First-principles data

splitting of Si(OH)₃-Cl at the Si-Cl bond by F⁻ under aqueous conditions, 3 additional explicit waters, etchant concentration 1 mol/L, direct mechanism with no adduct formation, alternative to the lowest-energy path located by PBE0-D3(BJ)/SMD//B3LYP-D4 (remark: this method missed its lab check) → largest free energy barrier at 25 °C measured from the reactants or any preceding minimum 35.3 kJ mol⁻¹
oxidation of the Si–Ge bond in the SiGe cluster model SiF₃-GeH₃ by HO₂⁻ in water, 1 M etchant, +3 explicit H2O, multi-step oxidation by LC-ωPBE-D3(BJ)/SMD//B3LYP-D4 (remark: this method missed its lab check; ωB97M-V's barriers for Ge and SiGe are far above those from measured etch rates) → largest free energy barrier at 25 °C measured from the reactants or any preceding minimum 62.6 kJ mol⁻¹, log10(k_Eyring/s⁻¹) per bond at 25 °C with 1 mol/L etchant 1.8
the aqueous cleavage of the Si-Si bond of SiH2-SiH2 in the ring SiH2(SiH2)3 (a cluster model of amorphous silicon) by water, 3 further explicit waters, in pure water, direct path with no adduct by r²SCAN-D4/SMD//B3LYP-D4 (remark: this method missed its lab check) → largest free energy barrier at 25 °C measured from the reactants or any preceding minimum 89.1 kJ mol⁻¹, log10 of the Eyring rate constant per bond (s⁻¹) in pure water at 25 °C -2.8
the aqueous cleavage of the Si-Ge bond of Si(GeH3)(OH)2-GeH3 (a cluster model of SiGe) by acid hydrolysis with H3O⁺, 3 further explicit waters, etchant at 1 mol/L, direct path with no adduct by LC-ωPBE-D3(BJ)/SMD//B3LYP-D4 (remark: this method missed its lab check; probably too high, as the hydronium must stay beside the bond; ωB97M-V's barriers for Ge and SiGe are far above those from measured etch rates) → largest free energy barrier at 25 °C measured from the reactants or any preceding minimum 139.6 kJ mol⁻¹, log10(k_Eyring/s⁻¹) per bond at 25 °C with 1 mol/L etchant -11.7
oxidation of the Ge–Si bond in the SiGe cluster model Ge(SiH₃)(OH)₂-SiH₃ by ClO⁻ in water, +3 explicit H2O, 1 M etchant, 1-step oxidation, alternative to the lowest route found by PBE0-D3(BJ)/SMD//B3LYP-D4 (remark: this method missed its lab check; ωB97M-V's barriers for Ge and SiGe are far above those from measured etch rates) → largest free energy barrier at 25 °C measured from the reactants or any preceding minimum 43.2 kJ mol⁻¹
Al–O bond cleavage in Al(OH)₂(H₂O)-OAl(OH)₂(H₂O) (a cluster model of Al₂O₃) by H₃PO₄ in aqueous solution, plus 3 explicit H2O, etchant conc. 1 M, route beginning with attachment of the incoming group to the metal by ωB97M-V/SMD//B3LYP-D4 (remark: this method missed its lab check; the metal has fewer neighbors than in many solids, so may react far more easily than its film; the metal may hold too few waters; ωB97M-V's barriers on metals are below measured ones; forms with a further bridge, which can be much lower, were left out) → largest free energy barrier at 25 °C measured from the reactants or any preceding minimum 51.7 kJ mol⁻¹, log10(k_Eyring/s⁻¹) per bond at 25 °C with 1 mol/L etchant 3.7
cleavage of the Si–C bond in Si(OH)₂F-CH₂SiH₃ (model cluster for SiC or SiCO) by aqueous F⁻, 3 added explicit waters, c(etchant) = 1 mol/L, along the associative path by ωB97M-V/SMD//B3LYP-D4 (remark: this method missed its lab check) → largest free energy barrier at 25 °C measured from the reactants or any preceding minimum 143.5 kJ mol⁻¹, log10(k_Eyring/s⁻¹) per bond at 25 °C with 1 mol/L etchant -12.3, log_10 of the per-bond second-order Eyring rate constant (M⁻¹ s⁻¹) at 25 °C in the dilute limit -12.3
Ge–Ge bond cleavage by water in the Ge cluster model GeF₃-GeH₃ in the aqueous phase, 3 further explicit waters, in pure water, a second alternative to the lowest path found, associative path by r²SCAN-D4/SMD//B3LYP-D4 (remark: this method missed its lab check; rough, as a constrained structure stands in for a saddle; ωB97M-V's barriers for Ge and SiGe are far above those from measured etch rates) → largest free energy barrier at 25 °C measured from the reactants or any preceding minimum 168.2 kJ mol⁻¹
aqueous Si–N bond cleavage in SiF₃-NHSiH₃ (Si3N4 cluster model) by H2O with the assistance of NH₃, explicit solvation by 3 further H2O, 1 mol dm⁻³ etchant, associative mechanism as an alternative to the lowest route found by ωB97M-V/SMD//B3LYP-D4 (remark: this method missed its lab check; the vibrations don't confirm a saddle; ωB97M-V's Si-N barriers are far below those from measured etch rates) → largest free energy barrier at 25 °C measured from the reactants or any preceding minimum 33.7 kJ mol⁻¹
the aqueous cleavage of the Si-Si bond of SiH(SiH3)F-SiH3 (a cluster model of silicon) by OH⁻, 3 further explicit waters, etchant at 1 mol/L, associative path by ωB97M-V/SMD//B3LYP-D4 (remark: this method missed its lab check; rough, as its top isn't a saddle) → largest free energy barrier at 25 °C measured from the reactants or any preceding minimum 34.3 kJ mol⁻¹, log10(k_Eyring/s⁻¹) per bond at 25 °C with 1 mol/L etchant 6.8
HF₂⁻-induced splitting of the Si–N bond of the water-solvated silicon nitride cluster Si(NH₂)₂(OH)-NHSiH₃, explicit solvation by 3 further H2O, 1 mol dm⁻³ etchant, associative mechanism as an alternative to the lowest route found by LC-ωPBE-D3(BJ)/SMD//B3LYP-D4 (remark: this method missed its lab check; ωB97M-V's Si-N barriers are far below those from measured etch rates) → largest free energy barrier at 25 °C measured from the reactants or any preceding minimum 83.1 kJ mol⁻¹
aqueous reaction of H₃PO₄ with Si(NHSiH₃)₂(NH₂)–NHSiH₃ (a molecular model of silicon nitride) to cleave the Si–N linkage, 3 added explicit waters, c(etchant) = 1 mol/L, along the associative path by PBE0-D3(BJ)/SMD//B3LYP-D4 (remark: this method missed its lab check; ωB97M-V's Si-N barriers are far below those from measured etch rates) → largest free energy barrier at 25 °C measured from the reactants or any preceding minimum 38.3 kJ mol⁻¹, log10(k_Eyring/s⁻¹) per bond at 25 °C with 1 mol/L etchant 6.1
OH⁻ attack on an AlF₂(H₂O)-OAl(OH)₂(H₂O) cluster representing Al₂O₃ with Al–O bond rupture in aqueous medium, hydrolysis in 1 M etchant with 3 extra explicit solvent waters by ωB97M-V/SMD//B3LYP-D4 (remark: this method missed its lab check; the metal has fewer neighbors than in many solids, so may react far more easily than its film; the metal may hold too few waters; ωB97M-V's barriers on metals are below measured ones; forms with a further bridge, which can be much lower, were left out) → largest free energy barrier at 25 °C measured from the reactants or any preceding minimum 18.6 kJ mol⁻¹, log10(k_Eyring/s⁻¹) per bond at 25 °C with 1 mol/L etchant 9.5
the aqueous cleavage of the Si-O bond of Si(OSiH3)2Cl-OSiH3 (a cluster model of SiO2) by water, 3 further explicit waters, in pure water, associative path by LC-ωPBE-D3(BJ)/SMD//B3LYP-D4 (remark: this method missed its lab check) → largest free energy barrier at 25 °C measured from the reactants or any preceding minimum 64.5 kJ mol⁻¹, log10 of the Eyring rate constant per bond (s⁻¹) in pure water at 25 °C 1.5
H₂PO₄⁻-induced splitting of the Si–N bond of the water-solvated silicon nitride cluster Si(NH₂)₂(OH)-NHSiH₃, 3 added explicit waters, c(etchant) = 1 mol/L, along the associative path by ωB97M-V/C-PCM//B3LYP-D4 (remark: this method missed its lab check; ωB97M-V's Si-N barriers are far below those from measured etch rates) → largest free energy barrier at 25 °C measured from the reactants or any preceding minimum 49.9 kJ mol⁻¹, log10(k_Eyring/s⁻¹) per bond at 25 °C with 1 mol/L etchant 4.0
the aqueous cleavage of the Si-N bond of Si(NH2)3-N(CH3)SiH3 (a cluster model of SiCN) by water, 3 further explicit waters, in pure water, associative path by ωB97M-V/SMD//B3LYP-D4 (remark: this method missed its lab check; probably overstates the barrier, as another protonated group would leave first; ωB97M-V's Si-N barriers are far below those from measured etch rates) → free energy of activation ΔG_act (25 °C, max. rise from reactants or any prior minimum, even off-path) 90.4 kJ mol⁻¹, log10 of the Eyring rate constant per bond (s⁻¹) in pure water at 25 °C -3.0
acid hydrolysis of the Ge–O bond in Ge(OH)₂F-OSiH₃ (a cluster model of SiGe oxide) with aqueous H₃O⁺, 3 added explicit waters, c(etchant) = 1 mol/L, along the associative path by PBE0-D3(BJ)/SMD//B3LYP-D4 (remark: this method missed its lab check; probably too high, as the hydronium must stay beside the bond) → largest free energy barrier at 25 °C measured from the reactants or any preceding minimum 51.3 kJ mol⁻¹, log10(k_Eyring/s⁻¹) per bond at 25 °C with 1 mol/L etchant 3.8
aqueous cleavage of the Si-Si bond of Si(BH3⁻)(SiH3)(OH)-SiH3 (a cluster model of silicon with boron) by HF, explicit solvation by 3 further H2O, 1 mol dm⁻³ etchant, associative mechanism as an alternative to the lowest route found by ωB97M-V/C-PCM//B3LYP-D4 (remark: this method missed its lab check) → largest free energy barrier at 25 °C measured from the reactants or any preceding minimum 112.3 kJ mol⁻¹
Si-Si bond cleavage in SiH₂(SiH₃)-SiH₃ (a cluster model of silicon) by NH₃ in aqueous solution, direct mechanism with no adduct intermediate, 3 additional explicit waters, etchant concentration 1 mol/L by ωB97M-V/SMD//B3LYP-D4 (remark: this method missed its lab check) → largest free energy barrier at 25 °C measured from the reactants or any preceding minimum 149.9 kJ mol⁻¹, log10(k_Eyring/s⁻¹) per bond at 25 °C with 1 mol/L etchant -13.5, log_10 of the per-bond second-order Eyring rate constant (M⁻¹ s⁻¹) at 25 °C in the dilute limit -13.5
wet chemical oxidation of the In-P bond in InP (cluster model InCl₂(H₂O)-PH₂) by aqueous H₂O₂, pathway other than the lowest located, oxidation via two or more elementary steps, 3 additional waters treated explicitly, 1 molar etchant by PBE0-D3(BJ)/SMD//B3LYP-D4 (remark: this method missed its lab check; the metal has fewer neighbors than in many solids, so may react far more easily than its film; the metal may hold too few waters; ωB97M-V's barriers on metals are below measured ones) → largest free energy barrier at 25 °C measured from the reactants or any preceding minimum 98.7 kJ mol⁻¹
Si–Si bond oxidation by HO₂⁻ in water at a Si(OH)₂-Si edge site of the H-capped Si10 cage cluster modeling Si(100), 1 M etchant, +3 explicit H2O, multi-step oxidation by ωB97M-V/C-PCM//B3LYP-D4 (remark: this method missed its lab check) → largest free energy barrier at 25 °C measured from the reactants or any preceding minimum 35.3 kJ mol⁻¹, log10(k_Eyring/s⁻¹) per bond at 25 °C with 1 mol/L etchant 6.6
the aqueous oxidation of the Ge-Si bond of Ge(SiH3)2(OH)-SiH3 (a cluster model of SiGe) by H2O2, 3 further explicit waters, etchant at 1 mol/L, multistep oxidation by r²SCAN-D4/SMD//B3LYP-D4 (remark: this method missed its lab check; ωB97M-V's barriers for Ge and SiGe are far above those from measured etch rates) → largest free energy barrier at 25 °C measured from the reactants or any preceding minimum 67.0 kJ mol⁻¹, log10(k_Eyring/s⁻¹) per bond at 25 °C with 1 mol/L etchant 1.0
the aqueous cleavage of the Zn-O bond of Zn(OH)(H2O)2-OZn(OH)(H2O)2 (a cluster model of an oxide of In, Ga, Zn or Sn, such as IGZO or ITO) by HF, 3 further explicit waters, etchant at 1 mol/L, a path on which the metal first binds the new group by ωB97M-V/C-PCM//B3LYP-D4 (remark: this method missed its lab check; the metal has fewer neighbors than in many solids, so may react far more easily than its film; the metal may hold too few waters; ωB97M-V's barriers on metals are below measured ones; forms with a further bridge, which can be much lower, were left out) → largest free energy barrier at 25 °C measured from the reactants or any preceding minimum 27.0 kJ mol⁻¹, log10(k_Eyring/s⁻¹) per bond at 25 °C with 1 mol/L etchant 8.1
aqueous Si(OH)F₂-H + H2O reaction (Si-H cleavage), alternative associative route rather than the lowest found, in neat water with 3 additional explicit waters by ωB97M-V/SMD//B3LYP-D4 (remark: this method missed its lab check) → largest free energy barrier at 25 °C measured from the reactants or any preceding minimum 77.9 kJ mol⁻¹